Relaxed structures from a DFT study of an Al vacancy near the interface of pseudomorphic Al0.5Ga0.5N on GaN(0001)

They can include metastable forms and reference structures, such as a clean host or a free molecule. Learned potentials proposed many of the starting structures, and made any amorphous part.

A periodic cell (Al39Ga120N160, charge +3), relaxed in r2SCAN:
319
Lattice="12.7344 0 0 0 11.0283 0 0 0 25.6158" pbc="T T T"
N 0.016 1.846 0.73
N 3.197 1.845 0.682
N 6.379 1.849 0.729
N 9.56 1.846 0.685
N 1.603 4.601 0.683
N 4.789 4.614 0.705
N 7.967 4.609 0.67
N 11.156 4.603 0.73
N 0.014 7.358 0.685
N 3.207 7.355 0.706
N 6.376 7.358 0.661
N 9.562 7.359 0.721
N 1.61 10.116 0.729
N 4.792 10.112 0.67
N 7.969 10.116 0.721
N 11.156 10.116 0.687
Ga 4.782 0.92 1.349
Ga 3.193 3.682 1.346
Ga 9.554 3.683 1.348
Ga 1.603 6.437 1.347
Ga 7.963 6.439 1.347
Ga 6.374 9.191 1.347
Ga 1.61 0.93 1.364
Ga 7.976 0.929 1.361
Ga 11.149 0.925 1.352
Ga 0.017 3.686 1.365
Ga 6.383 3.692 1.354
Ga 4.796 6.445 1.36
Ga 11.16 6.443 1.361
Ga 0.008 9.194 1.354
Ga 3.206 9.197 1.354
Ga 9.568 9.201 1.358
N 1.602 0.924 3.31
N 4.781 0.92 3.3
N 7.966 0.923 3.307
N 11.148 0.924 3.302
N 0.01 3.682 3.31
N 3.192 3.681 3.298
N 6.374 3.684 3.302
N 9.553 3.681 3.3
N 1.601 6.437 3.298
N 4.785 6.439 3.305
N 7.962 6.438 3.298
N 11.151 6.44 3.307
N 0.007 9.194 3.303
N 3.195 9.193 3.302
N 6.372 9.191 3.298
N 9.558 9.196 3.305
Ga 0.006 1.841 3.941
Ga 3.192 1.844 3.943
Ga 6.373 1.843 3.937
Ga 9.557 1.843 3.942
Ga 1.602 4.6 3.944
Ga 4.782 4.6 3.942
Ga 7.964 4.601 3.944
Ga 11.147 4.599 3.938
Ga 0.009 7.356 3.943
Ga 3.191 7.355 3.942
Ga 6.374 7.356 3.947
Ga 9.555 7.356 3.939
Ga 1.6 10.112 3.939
Ga 4.783 10.111 3.944
Ga 7.964 10.112 3.94
Ga 11.15 10.114 3.942
N 0.001 1.839 5.897
N 3.186 1.841 5.899
N 6.368 1.841 5.895
N 9.552 1.839 5.897
N 1.596 4.597 5.901
N 4.777 4.598 5.901
N 7.958 4.598 5.901
N 11.143 4.596 5.894
N 0.003 7.352 5.899
N 3.187 7.352 5.9
N 6.367 7.353 5.903
N 9.55 7.353 5.896
N 1.596 10.109 5.897
N 4.778 10.108 5.901
N 7.958 10.11 5.897
N 11.144 10.111 5.896
Ga 1.593 0.92 6.525
Ga 4.778 0.92 6.525
Ga 7.96 0.92 6.525
Ga 11.143 0.92 6.526
Ga -0.001 3.677 6.525
Ga 3.186 3.678 6.531
Ga 6.367 3.677 6.531
Ga 9.552 3.677 6.525
Ga 1.594 6.435 6.531
Ga 4.776 6.434 6.535
Ga 7.959 6.435 6.532
Ga 11.142 6.433 6.524
Ga 0.001 9.192 6.525
Ga 3.184 9.189 6.531
Ga 6.369 9.19 6.532
Ga 9.552 9.191 6.525
N 1.587 0.917 8.489
N 4.773 0.916 8.486
N 7.955 0.917 8.489
N 11.137 0.917 8.488
N 3.183 3.675 8.498
N 6.359 3.675 8.5
N 9.546 3.674 8.486
N 12.728 3.674 8.489
N 1.59 6.434 8.497
N 4.77 6.43 8.507
N 7.951 6.433 8.498
N 11.136 6.43 8.488
N 3.179 9.184 8.499
N 6.364 9.184 8.498
N 9.547 9.189 8.488
N 12.728 9.189 8.486
Ga 3.181 1.831 9.108
Ga 6.363 1.831 9.114
Ga 9.547 1.837 9.112
Ga 12.727 1.835 9.111
Ga 1.584 4.591 9.107
Ga 4.77 4.593 9.126
Ga 7.959 4.591 9.109
Ga 11.135 4.593 9.113
Ga 3.179 7.348 9.126
Ga 6.361 7.349 9.124
Ga 9.547 7.353 9.111
Ga 12.725 7.353 9.107
Ga 1.582 10.107 9.11
Ga 4.773 10.109 9.108
Ga 7.958 10.108 9.111
Ga 11.138 10.109 9.112
N 3.178 1.826 11.075
N 6.358 1.827 11.086
N 9.543 1.836 11.079
N 12.721 1.831 11.079
N 1.579 4.587 11.074
N 4.764 4.592 11.122
N 7.956 4.589 11.075
N 11.127 4.591 11.083
N 3.175 7.343 11.12
N 6.352 7.344 11.116
N 9.54 7.351 11.079
N 12.719 7.35 11.073
N 1.577 10.103 11.08
N 4.77 10.109 11.074
N 7.953 10.104 11.08
N 11.133 10.106 11.079
Ga 1.577 0.914 11.691
Ga 4.766 0.912 11.708
Ga 7.958 0.912 11.7
Ga 11.129 0.913 11.707
Ga 3.156 3.656 11.689
Ga 6.377 3.662 11.688
Ga 9.541 3.668 11.712
Ga 12.716 3.668 11.692
Ga 1.559 6.42 11.689
Ga 4.764 6.427 11.718
Ga 7.963 6.42 11.695
Ga 11.128 6.429 11.696
Ga 3.175 9.205 11.684
Ga 6.361 9.201 11.694
Ga 9.544 9.187 11.701
Ga 12.719 9.185 11.704
N 1.603 0.93 13.658
N 4.738 0.887 13.696
N 7.986 0.925 13.671
N 11.096 0.898 13.686
N 3.119 3.627 13.675
N 0.009 3.687 13.658
N 6.409 3.672 13.662
N 9.501 3.655 13.697
N 1.516 6.4 13.674
N 7.932 6.405 13.672
N 11.148 6.445 13.665
N 3.204 9.227 13.659
N 6.334 9.184 13.673
N 9.568 9.2 13.674
N 12.688 9.165 13.685
N 4.784 6.438 13.836
Ga 4.759 4.48 14.193
Al 1.562 4.578 14.243
Ga 3.075 7.394 14.191
Al 6.425 7.386 14.19
Al 3.166 1.806 14.25
Ga 6.369 1.812 14.268
Al 9.541 1.836 14.262
Ga 12.716 1.834 14.26
Al 7.955 4.6 14.268
Ga 11.125 4.589 14.266
Ga 9.54 7.348 14.278
Al 12.694 7.349 14.252
Ga 1.564 10.114 14.259
Al 4.78 10.1 14.264
Ga 7.956 10.107 14.279
Al 11.13 10.11 14.254
Al 4.745 6.416 16.075
N 6.334 7.335 16.108
N 3.149 1.793 16.159
N 6.389 1.849 16.242
N 9.498 1.823 16.17
N 0.02 1.851 16.23
N 1.543 4.563 16.152
N 4.781 4.576 16.215
N 7.898 4.612 16.195
N 11.15 4.609 16.237
N 12.67 7.326 16.16
N 3.167 7.364 16.212
N 1.617 10.114 16.231
N 4.763 10.05 16.191
N 11.1 10.092 16.157
N 9.535 7.363 16.265
N 7.962 10.103 16.267
Al 1.578 0.91 16.776
Ga 4.771 0.889 16.791
Al 7.954 0.908 16.793
Ga 11.123 0.919 16.793
Ga 3.148 3.646 16.759
Al 6.36 3.672 16.772
Ga 9.521 3.68 16.8
Al 12.712 3.67 16.786
Ga 1.546 6.411 16.758
Al 11.109 6.428 16.792
Ga 7.887 6.467 16.829
Ga 6.366 9.115 16.828
Al 3.18 9.181 16.767
Al 9.555 9.196 16.797
Ga 12.712 9.184 16.785
N 1.614 0.932 18.675
N 7.992 0.907 18.693
N 3.129 3.615 18.735
N 0.015 3.705 18.684
N 6.391 3.691 18.677
N 1.521 6.395 18.734
N 11.117 6.457 18.692
N 3.227 9.192 18.672
N 9.625 9.235 18.689
N 4.771 0.816 18.763
N 11.101 0.928 18.757
N 9.454 3.716 18.766
N 12.705 9.17 18.754
N 7.746 6.629 18.883
N 6.438 8.916 18.88
Al 3.172 1.752 19.326
Ga 6.398 1.772 19.343
Al 9.535 1.861 19.332
Ga 12.728 1.856 19.334
Al 1.561 4.57 19.334
Ga 11.123 4.605 19.34
Al 12.658 7.354 19.328
Ga 1.562 10.144 19.335
Al 11.156 10.14 19.336
Ga 4.765 4.238 19.419
Al 7.89 4.644 19.366
N 6.474 7.412 19.398
Ga 9.552 7.428 19.367
Ga 2.87 7.513 19.415
Al 4.795 10.011 19.363
Ga 8.036 10.086 19.366
N 6.425 7.386 20.95
N 3.167 1.818 21.207
N 9.526 1.84 21.216
N 1.565 4.575 21.212
N 7.925 4.599 21.226
N 12.72 7.336 21.21
N 4.765 10.081 21.223
N 11.135 10.107 21.22
N 0.047 1.864 21.286
N 6.41 1.868 21.285
N 4.818 4.621 21.253
N 11.182 4.625 21.289
N 3.231 7.375 21.251
N 9.622 7.4 21.301
N 1.647 10.129 21.28
N 8.034 10.153 21.3
Al 4.817 6.456 21.759
Ga 8.011 6.451 21.834
Ga 6.411 9.226 21.834
Al 1.604 0.928 21.876
Ga 4.782 0.92 21.878
Al 7.991 0.945 21.883
Ga 11.146 0.93 21.877
Al 0.004 3.679 21.875
Ga 3.149 3.66 21.891
Al 6.408 3.68 21.891
Ga 9.559 3.682 21.877
Ga 1.569 6.407 21.893
Al 11.171 6.442 21.882
Ga 0.005 9.194 21.88
Al 3.209 9.223 21.889
Al 9.597 9.219 21.894
N 4.857 6.479 23.653
N 1.646 0.948 23.755
N 4.757 0.903 23.815
N 11.122 0.913 23.822
N 8.008 0.953 23.761
N 0.052 3.707 23.756
N 3.168 3.667 23.816
N 6.414 3.707 23.754
N 9.527 3.671 23.818
N 1.582 6.421 23.817
N 7.933 6.435 23.775
N 11.199 6.464 23.761
N 3.236 9.216 23.753
N 6.355 9.166 23.774
N 9.61 9.226 23.767
N 12.719 9.179 23.821
Al 3.197 1.839 24.415
Ga 6.387 1.847 24.411
Al 9.562 1.849 24.415
Ga 0.02 1.85 24.408
Al 1.599 4.598 24.418
Ga 4.801 4.622 24.383
Al 7.97 4.609 24.4
Ga 11.163 4.607 24.409
Al 0.013 7.362 24.418
Ga 3.222 7.36 24.383
Al 6.386 7.362 24.392
Ga 9.576 7.37 24.4
Ga 1.611 10.122 24.41
Al 4.794 10.11 24.399
Ga 7.986 10.123 24.4
Al 11.16 10.123 24.418

A periodic cell (Al39Ga120N160, charge +2, net moment 1 μB), relaxed in r2SCAN:
319
Lattice="12.7344 0 0 0 11.0283 0 0 0 25.6158" pbc="T T T"
N 0 1.856 0.729
N 3.18 1.859 0.688
N 6.367 1.863 0.732
N 9.546 1.858 0.681
N 1.589 4.611 0.684
N 4.775 4.623 0.711
N 7.954 4.624 0.653
N 11.143 4.613 0.722
N 3.188 7.368 0.718
N 6.362 7.37 0.659
N 9.543 7.366 0.703
N 12.73 7.368 0.683
N 1.591 10.129 0.736
N 4.773 10.129 0.686
N 7.957 10.128 0.726
N 11.139 10.125 0.685
Ga 11.134 0.934 1.345
Ga 3.179 3.695 1.347
Ga 6.374 3.706 1.347
Ga 9.539 3.696 1.334
Ga 1.585 6.447 1.345
Ga 7.949 6.449 1.337
Ga 11.141 6.453 1.349
Ga 6.36 9.203 1.343
Ga 9.553 9.205 1.349
Ga 1.594 0.942 1.364
Ga 4.769 0.937 1.352
Ga 7.964 0.941 1.357
Ga 0.001 3.696 1.359
Ga 4.782 6.457 1.357
Ga 3.188 9.21 1.359
Ga 12.725 9.203 1.35
N 1.593 0.931 3.311
N 4.773 0.928 3.303
N 7.959 0.93 3.305
N 11.139 0.929 3.298
N 0.001 3.688 3.307
N 3.184 3.688 3.299
N 6.368 3.691 3.298
N 9.544 3.688 3.291
N 1.591 6.443 3.298
N 4.777 6.446 3.304
N 7.953 6.443 3.291
N 11.141 6.446 3.299
N 3.185 9.2 3.307
N 6.363 9.197 3.296
N 9.55 9.199 3.3
N 12.732 9.199 3.301
Ga 12.731 1.847 3.938
Ga 3.184 1.85 3.943
Ga 6.366 1.85 3.935
Ga 9.55 1.85 3.936
Ga 1.593 4.606 3.942
Ga 4.776 4.606 3.939
Ga 7.958 4.607 3.939
Ga 11.138 4.605 3.931
Ga -0.001 7.361 3.938
Ga 3.183 7.361 3.94
Ga 6.367 7.362 3.942
Ga 9.547 7.361 3.934
Ga 1.591 10.117 3.939
Ga 4.776 10.118 3.942
Ga 7.957 10.117 3.934
Ga 11.14 10.119 3.937
N -0.001 1.84 5.893
N 3.184 1.842 5.898
N 6.367 1.843 5.892
N 9.55 1.841 5.891
N 1.594 4.598 5.898
N 4.776 4.599 5.897
N 7.957 4.598 5.896
N 11.141 4.597 5.888
N 0.001 7.353 5.895
N 3.185 7.353 5.897
N 6.366 7.354 5.898
N 9.548 7.353 5.891
N 1.593 10.11 5.896
N 4.776 10.11 5.898
N 7.957 10.11 5.891
N 11.142 10.111 5.891
Ga 1.591 0.92 6.525
Ga 4.776 0.921 6.524
Ga 7.959 0.92 6.521
Ga 11.141 0.92 6.523
Ga 3.185 3.679 6.53
Ga 6.366 3.678 6.53
Ga 9.551 3.677 6.522
Ga 12.732 3.677 6.522
Ga 1.593 6.436 6.529
Ga 4.775 6.435 6.532
Ga 7.958 6.436 6.529
Ga 11.141 6.434 6.521
Ga -0.001 9.192 6.523
Ga 3.183 9.19 6.53
Ga 6.368 9.19 6.529
Ga 9.55 9.191 6.522
N 1.592 0.913 8.486
N 4.777 0.912 8.483
N 7.959 0.912 8.482
N 11.142 0.913 8.481
N 0 3.67 8.483
N 3.188 3.671 8.494
N 6.364 3.67 8.495
N 9.552 3.669 8.48
N 1.597 6.43 8.492
N 4.776 6.427 8.5
N 7.957 6.429 8.491
N 11.142 6.427 8.482
N -0.001 9.186 8.482
N 3.184 9.18 8.496
N 6.368 9.18 8.492
N 9.551 9.185 8.482
Ga 3.186 1.828 9.109
Ga 6.368 1.826 9.113
Ga 9.552 1.83 9.109
Ga 12.732 1.831 9.111
Ga 1.59 4.588 9.107
Ga 4.776 4.59 9.126
Ga 7.964 4.587 9.107
Ga 11.141 4.588 9.109
Ga 3.186 7.344 9.127
Ga 6.367 7.344 9.124
Ga 9.553 7.348 9.11
Ga 12.733 7.348 9.106
Ga 1.588 10.102 9.112
Ga 4.778 10.104 9.111
Ga 7.961 10.102 9.111
Ga 11.143 10.104 9.11
N 3.189 1.819 11.073
N 6.368 1.814 11.079
N 9.552 1.821 11.071
N 12.731 1.823 11.075
N 1.591 4.58 11.07
N 4.775 4.586 11.112
N 7.967 4.579 11.067
N 11.141 4.58 11.072
N 0.002 7.342 11.067
N 3.191 7.335 11.115
N 6.365 7.335 11.105
N 9.553 7.342 11.072
N 1.588 10.094 11.078
N 4.781 10.098 11.074
N 7.96 10.093 11.074
N 11.144 10.097 11.072
Ga 1.588 0.907 11.694
Ga 4.777 0.902 11.713
Ga 7.966 0.899 11.701
Ga 11.14 0.902 11.707
Ga 3.17 3.651 11.693
Ga 6.385 3.651 11.683
Ga 9.556 3.655 11.705
Ga 12.73 3.661 11.694
Ga 1.578 6.413 11.693
Ga 4.783 6.42 11.729
Ga 7.976 6.411 11.697
Ga 11.144 6.418 11.691
Ga 3.186 9.194 11.692
Ga 6.371 9.187 11.704
Ga 9.553 9.178 11.701
Ga 12.729 9.176 11.705
N 6.418 3.652 13.645
N 11.179 6.427 13.648
N 1.618 0.92 13.655
N 4.748 0.872 13.695
N 7.997 0.903 13.667
N 11.113 0.88 13.68
N 3.14 3.62 13.674
N 9.527 3.629 13.675
N 0.031 3.676 13.654
N 1.548 6.391 13.672
N 7.955 6.386 13.664
N 3.218 9.213 13.661
N 6.345 9.162 13.678
N 9.579 9.192 13.663
N 12.702 9.153 13.68
N 4.814 6.428 13.817
Ga 4.782 4.479 14.201
Al 1.583 4.57 14.248
Ga 3.113 7.378 14.21
Al 6.456 7.365 14.222
Al 3.179 1.799 14.253
Ga 6.383 1.798 14.271
Al 9.555 1.813 14.261
Ga 12.728 1.822 14.264
Al 7.977 4.569 14.251
Ga 11.142 4.574 14.265
Ga 9.571 7.334 14.271
Al 12.722 7.335 14.25
Ga 1.578 10.103 14.264
Al 4.793 10.085 14.276
Ga 7.964 10.084 14.295
Al 11.14 10.092 14.257
N 7.93 4.536 16.134
Al 4.792 6.405 16.139
N 6.387 7.304 16.139
N 0.029 1.839 16.229
N 3.157 1.79 16.158
N 6.401 1.82 16.238
N 9.511 1.778 16.161
N 1.567 4.559 16.154
N 4.809 4.561 16.217
N 11.173 4.587 16.227
N 12.716 7.314 16.15
N 3.211 7.359 16.227
N 9.601 7.352 16.215
N 4.77 10.043 16.197
N 1.624 10.109 16.23
N 11.108 10.069 16.157
N 7.957 10.068 16.284
Al 1.588 0.906 16.782
Ga 4.778 0.887 16.795
Al 7.964 0.875 16.804
Ga 11.135 0.892 16.798
Ga 3.17 3.643 16.767
Al 6.397 3.648 16.766
Ga 9.544 3.639 16.798
Al -0.001 3.66 16.789
Ga 1.583 6.408 16.777
Al 11.151 6.412 16.789
Al 3.187 9.186 16.783
Al 9.56 9.157 16.8
Ga 12.722 9.167 16.788
Ga 7.992 6.38 16.856
Ga 6.353 9.082 16.872
N 1.617 0.943 18.681
N 7.989 0.863 18.706
N 3.159 3.646 18.742
N 0.055 3.695 18.684
N 6.428 3.655 18.669
N 8.124 6.288 18.711
N 1.604 6.414 18.75
N 11.236 6.432 18.677
N 3.198 9.241 18.684
N 9.598 9.188 18.695
N 4.746 0.883 18.765
N 11.123 0.876 18.76
N 9.542 3.584 18.755
N 12.708 9.16 18.755
N 6.274 9.032 18.97
Al 3.16 1.797 19.33
Ga 6.408 1.774 19.343
Al 9.558 1.794 19.334
Ga 12.726 1.849 19.331
Al 1.587 4.589 19.336
Al 8.005 4.587 19.307
Ga 11.144 4.587 19.314
Ga 9.568 7.314 19.297
Al 12.715 7.348 19.331
Al 11.14 10.092 19.333
Ga 1.544 10.152 19.34
Ga 4.82 4.254 19.413
Ga 2.981 7.532 19.427
Ga 8.009 10.042 19.391
Al 4.716 10.126 19.389
N 5.894 7.752 19.598
N 6.222 7.549 20.979
N 9.517 1.831 21.224
N 3.141 1.855 21.215
N 1.553 4.596 21.217
N 7.917 4.593 21.202
N 12.703 7.348 21.218
N 11.111 10.103 21.223
N 0.028 1.873 21.289
N 6.396 1.883 21.293
N 11.172 4.629 21.278
N 4.814 4.659 21.253
N 3.184 7.41 21.295
N 9.595 7.402 21.27
N 1.614 10.153 21.292
N 4.704 10.151 21.255
N 8.005 10.163 21.324
Ga 7.971 6.464 21.738
Al 4.759 6.491 21.803
Al 1.584 0.949 21.878
Ga 11.133 0.927 21.873
Ga 4.753 0.97 21.893
Al 7.976 0.957 21.885
Ga 3.141 3.693 21.888
Al 6.403 3.703 21.878
Ga 9.55 3.688 21.859
Al 12.725 3.692 21.866
Ga 1.546 6.43 21.895
Al 11.143 6.449 21.858
Al 9.568 9.21 21.879
Ga 12.717 9.202 21.878
Al 3.171 9.253 21.91
Ga 6.352 9.312 21.888
N 6.394 3.723 23.749
N 4.822 6.493 23.686
N 7.893 6.457 23.723
N 11.175 6.475 23.748
N 4.737 0.931 23.832
N 11.106 0.921 23.824
N 1.629 0.965 23.762
N 7.99 0.969 23.767
N 0.036 3.719 23.754
N 3.152 3.687 23.819
N 9.511 3.683 23.81
N 1.557 6.434 23.827
N 3.212 9.237 23.776
N 6.325 9.202 23.812
N 9.587 9.235 23.762
N 12.699 9.191 23.825
Ga 0 1.864 24.403
Al 3.176 1.861 24.419
Ga 6.372 1.868 24.41
Al 9.547 1.864 24.407
Al 1.581 4.613 24.415
Ga 4.784 4.635 24.387
Al 7.951 4.632 24.371
Ga 11.145 4.62 24.394
Ga 3.191 7.378 24.395
Al 6.363 7.381 24.384
Ga 9.543 7.375 24.369
Al 12.722 7.372 24.411
Ga 1.585 10.139 24.414
Al 4.765 10.138 24.418
Ga 7.971 10.14 24.403
Al 11.138 10.13 24.411

A periodic cell (Al39Ga120N160, charge +1), relaxed in r2SCAN:
319
Lattice="12.7344 0 0 0 11.0283 0 0 0 25.6158" pbc="T T T"
N 3.166 1.847 0.682
N 9.53 1.848 0.67
N 12.717 1.846 0.725
N 6.354 1.852 0.719
N 1.573 4.601 0.68
N 4.763 4.611 0.708
N 7.941 4.613 0.651
N 11.126 4.604 0.713
N 3.17 7.36 0.716
N 6.348 7.36 0.658
N 9.526 7.356 0.697
N 12.71 7.358 0.674
N 1.573 10.119 0.731
N 4.76 10.117 0.672
N 7.939 10.115 0.705
N 11.118 10.114 0.672
Ga 4.756 0.925 1.338
Ga 7.948 0.928 1.344
Ga 11.118 0.923 1.337
Ga 3.165 3.685 1.338
Ga 6.359 3.694 1.341
Ga 9.526 3.684 1.329
Ga 1.567 6.438 1.337
Ga 4.765 6.446 1.348
Ga 7.934 6.44 1.333
Ga 11.124 6.444 1.343
Ga 3.173 9.202 1.349
Ga 6.345 9.194 1.336
Ga 9.534 9.197 1.34
Ga 12.707 9.194 1.34
Ga 1.58 0.932 1.357
Ga 12.721 3.687 1.351
N 1.584 0.927 3.307
N 4.765 0.923 3.295
N 7.951 0.923 3.297
N 11.129 0.923 3.294
N 3.175 3.682 3.295
N 6.36 3.684 3.295
N 9.536 3.681 3.288
N 12.725 3.683 3.303
N 1.58 6.438 3.294
N 4.768 6.44 3.299
N 7.945 6.438 3.289
N 11.131 6.44 3.297
N 3.176 9.197 3.301
N 6.355 9.193 3.291
N 9.54 9.194 3.294
N 12.721 9.194 3.296
Ga 3.177 1.845 3.94
Ga 6.358 1.843 3.932
Ga 9.541 1.844 3.935
Ga 12.723 1.843 3.936
Ga 1.584 4.601 3.938
Ga 4.768 4.6 3.935
Ga 7.95 4.601 3.937
Ga 11.13 4.6 3.932
Ga 3.174 7.357 3.935
Ga 6.359 7.358 3.939
Ga 9.539 7.356 3.934
Ga 12.724 7.357 3.937
Ga 1.581 10.113 3.936
Ga 4.767 10.115 3.939
Ga 7.949 10.113 3.933
Ga 11.131 10.114 3.937
N 3.183 1.841 5.897
N 6.365 1.84 5.892
N 9.547 1.84 5.893
N 12.731 1.839 5.894
N 1.591 4.597 5.895
N 4.774 4.597 5.893
N 7.956 4.597 5.894
N 11.139 4.596 5.891
N 3.182 7.354 5.893
N 6.365 7.354 5.895
N 9.547 7.353 5.892
N 12.732 7.353 5.894
N 1.59 10.11 5.894
N 4.774 10.111 5.896
N 7.955 10.111 5.892
N 11.139 10.11 5.894
Ga 1.591 0.92 6.531
Ga 4.775 0.921 6.533
Ga 7.956 0.92 6.53
Ga 11.14 0.92 6.529
Ga 3.184 3.678 6.532
Ga 6.365 3.677 6.532
Ga 9.549 3.677 6.529
Ga 12.733 3.678 6.529
Ga 1.591 6.435 6.531
Ga 4.774 6.434 6.532
Ga 7.957 6.434 6.531
Ga 11.14 6.434 6.529
Ga 3.182 9.191 6.532
Ga 6.365 9.192 6.532
Ga 9.547 9.191 6.53
Ga 12.733 9.192 6.529
N 1.599 0.917 8.492
N 4.782 0.917 8.493
N 7.961 0.916 8.493
N 11.146 0.917 8.488
N 0.006 3.675 8.491
N 3.192 3.675 8.492
N 6.371 3.674 8.494
N 9.555 3.674 8.488
N 1.6 6.432 8.49
N 4.782 6.431 8.493
N 7.964 6.43 8.49
N 11.148 6.431 8.49
N 0.006 9.189 8.489
N 3.19 9.188 8.494
N 6.372 9.188 8.491
N 9.553 9.188 8.491
Ga 0.005 1.835 9.122
Ga 3.192 1.837 9.125
Ga 6.371 1.836 9.131
Ga 9.556 1.835 9.122
Ga 1.601 4.594 9.123
Ga 4.782 4.594 9.13
Ga 7.965 4.592 9.124
Ga 11.147 4.591 9.123
Ga 3.192 7.35 9.129
Ga 9.556 7.349 9.124
Ga 0.009 7.35 9.121
Ga 6.375 7.35 9.125
Ga 1.598 10.106 9.126
Ga 4.783 10.107 9.128
Ga 7.962 10.105 9.127
Ga 11.148 10.107 9.12
N 0.01 1.831 11.084
N 3.201 1.836 11.088
N 6.375 1.834 11.098
N 9.561 1.831 11.083
N 1.612 4.592 11.084
N 4.789 4.593 11.097
N 7.973 4.589 11.085
N 11.152 4.586 11.086
N 0.02 7.347 11.081
N 3.201 7.346 11.095
N 6.385 7.347 11.085
N 9.563 7.346 11.086
N 1.605 10.102 11.09
N 4.792 10.103 11.091
N 7.964 10.1 11.092
N 11.155 10.103 11.08
Ga 1.607 0.916 11.711
Ga 4.786 0.909 11.731
Ga 7.97 0.91 11.716
Ga 11.153 0.912 11.717
Ga 0.018 3.671 11.706
Ga 3.2 3.672 11.729
Ga 6.382 3.674 11.725
Ga 9.561 3.667 11.722
Ga 1.61 6.428 11.724
Ga 4.797 6.432 11.726
Ga 7.973 6.425 11.721
Ga 11.161 6.428 11.706
Ga 0.011 9.184 11.718
Ga 3.2 9.185 11.722
Ga 6.377 9.177 11.734
Ga 9.562 9.185 11.713
N 1.644 0.934 13.669
N 4.763 0.885 13.709
N 8.001 0.919 13.679
N 11.127 0.891 13.689
N 9.537 3.645 13.697
N 0.058 3.687 13.664
N 3.184 3.657 13.707
N 6.418 3.693 13.693
N 1.596 6.412 13.699
N 7.958 6.402 13.691
N 11.202 6.442 13.664
N 4.844 6.453 13.694
N 6.353 9.148 13.714
N 3.236 9.2 13.687
N 9.591 9.2 13.675
N 12.72 9.166 13.689
Ga 0.017 1.831 14.274
Al 3.205 1.834 14.276
Ga 6.385 1.831 14.287
Al 9.565 1.82 14.267
Al 1.617 4.59 14.27
Ga 4.8 4.606 14.307
Al 7.988 4.594 14.282
Ga 11.168 4.584 14.268
Al 0.029 7.346 14.261
Ga 3.22 7.346 14.303
Al 6.42 7.329 14.301
Ga 9.577 7.337 14.277
Ga 1.608 10.107 14.278
Al 4.8 10.092 14.291
Ga 7.966 10.091 14.295
Al 11.157 10.099 14.264
N 0.042 1.845 16.237
N 3.175 1.822 16.179
N 9.524 1.785 16.167
N 1.589 4.572 16.17
N 7.967 4.566 16.189
N 11.201 4.592 16.23
N 0.011 7.326 16.159
N 6.439 7.287 16.224
N 9.633 7.354 16.231
N 1.635 10.127 16.241
N 4.776 10.062 16.206
N 11.118 10.075 16.163
N 6.41 1.852 16.255
N 4.837 4.649 16.296
N 3.273 7.364 16.285
N 7.975 10.091 16.277
Al 1.61 0.923 16.801
Ga 4.785 0.904 16.811
Al 7.964 0.893 16.807
Ga 11.15 0.895 16.8
Ga 9.582 3.637 16.785
Al 0.032 3.667 16.795
Ga 3.207 3.683 16.813
Al 6.4 3.681 16.797
Ga 1.622 6.424 16.808
Al 11.196 6.416 16.781
Ga 0.005 9.178 16.798
Al 3.191 9.196 16.816
Al 9.567 9.17 16.79
Al 4.868 6.481 16.856
Ga 6.369 9.108 16.855
Ga 8.066 6.393 16.958
N 7.966 0.867 18.707
N 1.633 0.963 18.696
N 9.561 3.594 18.748
N 0.066 3.687 18.69
N 6.434 3.721 18.692
N 11.222 6.421 18.672
N 9.554 9.148 18.686
N 3.162 9.243 18.707
N 4.752 0.887 18.775
N 11.111 0.865 18.761
N 3.21 3.711 18.778
N 1.59 6.423 18.77
N 4.939 6.683 18.841
N 12.689 9.165 18.759
N 6.196 8.97 18.895
Ga 9.513 7.239 19.218
Ga 0.001 1.838 19.333
Ga 6.376 1.828 19.34
Al 9.546 1.777 19.329
Al 3.188 1.859 19.336
Al 8.027 4.521 19.291
Al 1.606 4.603 19.338
Ga 11.181 4.577 19.318
Al 0 7.348 19.328
Ga 1.555 10.143 19.341
Al 11.117 10.07 19.326
Ga 4.851 4.65 19.363
Ga 3.156 7.427 19.374
N 6.175 7.457 19.413
Ga 7.948 10.019 19.353
Al 4.683 10.104 19.377
N 6.189 7.411 20.963
N 3.126 1.841 21.223
N 9.491 1.817 21.216
N 1.538 4.586 21.225
N 7.905 4.601 21.16
N 12.663 7.339 21.216
N 9.53 7.358 21.208
N 4.675 10.126 21.246
N 11.071 10.085 21.214
N 0.006 1.862 21.291
N 6.38 1.873 21.29
N 4.794 4.64 21.294
N 11.159 4.612 21.275
N 3.147 7.404 21.313
N 1.58 10.148 21.299
N 7.952 10.123 21.288
Ga 9.534 3.676 21.847
Al 11.109 6.435 21.834
Al 4.698 6.46 21.817
Ga 7.899 6.457 21.753
Ga 6.296 9.233 21.824
Al 9.524 9.182 21.836
Al 1.571 0.94 21.871
Ga 4.736 0.949 21.878
Al 7.942 0.928 21.861
Ga 11.113 0.912 21.862
Ga 3.151 3.687 21.868
Al 6.358 3.696 21.852
Al 12.721 3.683 21.864
Ga 1.531 6.435 21.876
Al 3.131 9.221 21.892
Ga 12.691 9.191 21.866
N 7.971 0.944 23.748
N 6.386 3.71 23.737
N 7.869 6.437 23.727
N 4.795 6.481 23.705
N 11.143 6.464 23.73
N 9.56 9.211 23.729
N 4.721 0.916 23.824
N 11.084 0.906 23.815
N 1.608 0.956 23.761
N 0.014 3.707 23.754
N 3.133 3.674 23.818
N 9.489 3.669 23.797
N 1.529 6.423 23.825
N 3.186 9.229 23.771
N 6.3 9.17 23.775
N 12.673 9.179 23.819
Al 9.525 1.845 24.391
Al 3.16 1.852 24.406
Ga 6.356 1.854 24.39
Ga 12.716 1.851 24.394
Al 1.566 4.603 24.403
Ga 4.766 4.618 24.374
Al 7.931 4.614 24.369
Ga 11.125 4.609 24.381
Ga 3.162 7.37 24.386
Al 6.335 7.365 24.382
Ga 9.518 7.36 24.361
Al 12.698 7.359 24.396
Ga 1.564 10.129 24.402
Al 4.745 10.12 24.394
Ga 7.94 10.114 24.372
Al 11.111 10.112 24.392
